rev-vdW-DF2 gives the band of the O-H stretch of hydrogen-bonded OH bonded to two Al (one mode per cell) at the reacting site before the step Ru(dmbd)(CO)3 → Ru(dmbd)(CO)2* + CO (dmbd = 2,3-dimethylbutadiene) on OH-terminated α-Al$_{2}$O$_{3}$(0001) with 15.3 bridging OH nm⁻² (A$_{cell}$ = 1.4 nm²) a mean bond distance of the stretching bonds of 0.986 Å.